Computed values

crystal, space group, functional, mixing enthalpy with respect to F-43m InAs and F-43m InSb [meV/atom]
ordered InSb₀.₇₅As₀.₂₅, "P-43m, No. 215", DFT (PBE), 14.84